1. Sc3NiGa3 (space group C2/m): r2SCAN formation enthalpy -0.7 eV per atom
2. cubic MgPdCuGe (space group #216): r2SCAN 450 nm reflectance 52 %, 550 nm reflectance 47 %, 633 nm reflectance 39 %, 650 nm reflectance 37 %
3. cubic LiSr4Mo3O12 (space group #229): r²SCAN+U absolute difference between majority- and minority-spin VBM energies 1.46 eV, opposite-spin conduction band edge above the CBM 0.22 eV
4. monoclinic InAsTe3 (space group #11): r²SCAN+rVV10 real part of the dielectric function at 633 nm 15, optical dielectric constant (imaginary part, 633 nm) 28
5. tetragonal Sr2MnCrO6 (space group #123): r²SCAN+U interband contribution to ε_2 at 3 eV 6.9, interband contribution to ε_2 at 5 eV 3.9
6. orthorhombic BaLaCuSi3 (space group #69): r2SCAN modulus of the lanthanum nuclear quadrupole coupling e²Qq/h 9.68 MHz, max. NQR freq. (La) 1.97 MHz, electric field gradient V_zz at Cu 3.64 ×10²¹ V/m², asymmetry parameter of the electric field gradient at Cu 0.10, modulus of the copper nuclear quadrupole coupling e²Qq/h 19.4 MHz, max. NQR freq. (Cu) 9.71 MHz
7. trigonal BaPt(AsO4)2 (space group #147): r2SCAN calculated lowest direct bandgap 2.91 eV, calculated energy gap including spin-orbit interaction 2.84 eV
8. tetragonal Ca3AgSn12 (space group #123): r2SCAN worst-axis ρ_0λ 19.7 ×10⁻¹⁶ Ω m²
9. PbBiF5 (space group P1): r2SCAN electron mass 13° off the [1−10] direction 0.71 m_0, electron mass 6° off the [11−1] direction 1.5 m_0, electron mass 26° off the [111] direction 5.0 m_0
10. CaAgSn (space group Imm2): r2SCAN mean atomic volume 25 Å3/atom
11. monoclinic La2AuGe3 (space group #12): r2SCAN electronic density of states N(E_F) with SO coupling 0.48 per eV per atom
12. monoclinic La2Y2Mg (space group #12): r2SCAN worst-axis ρ_0λ 25.8 ×10⁻¹⁶ Ω m²
13. tetragonal rubidium tetraperoxotantalate (space group #121): r2SCAN occupation n_4p per Rb atom 6.0, barycentre of the filled part of the Rb 4p band referenced to the valence band edge E_v -9.54 eV, occupation n_5d per Ta atom 2.2, barycentre of the filled part of the Ta 5d band referenced to the valence band edge E_v -3.72 eV, occupation n_2p per O atom 4.5, barycentre of the filled part of the O 2p band referenced to the valence band edge E_v -3.27 eV
14. Cu4O3 (space group I41/amd): r²SCAN shifted to the HSE06 gap n_∞ 2.56, ion-clamped dielectric constant 6.55, index of refraction at 589 nm 2.86, static electronic birefringence 0.114, birefringence (λ = 589 nm) 0.155, direct absorption onset at α = 1 μm⁻¹ 2.57 eV
15. tetragonal Rb2CuCl7 (space group #139): r²SCAN+rVV10 (remark: elastically unstable) elastic stiffness constant C11 31.0 GPa, elastic stiffness constant C12 26.4 GPa, elastic stiffness constant C13 3.2 GPa, elastic stiffness constant C33 46.3 GPa, elastic stiffness constant C44 -0.7 GPa, elastic stiffness constant C66 19.5 GPa
16. tetragonal Pu5Ir3 (space group #140): r2SCAN occupation n_6d per Pu atom 2.3, occupied Pu 6d band center relative to the Fermi level -2.65 eV, occupation n_5f per Pu atom 5.3, occupied Pu 5f band center relative to the Fermi level -1.22 eV, occupation n_5d per Ir atom 7.8, occupied Ir 5d band center relative to the Fermi level -2.93 eV